formula, case, method, remark, transition level above valence band of Si0.5Ge0.5 (+1/-1) [eV]
ordinary Si-Si bond with an additional hydrogen atom close to the interface between SiO2 and Si0.5Ge0.5(001) coherently strained to Si, "within Si0.5Ge0.5, 1.6 Å from interface no. 1", HISS, one site in one model; its depth differs with its charge; the same calculation in HSE06 missed its lab check, 0.56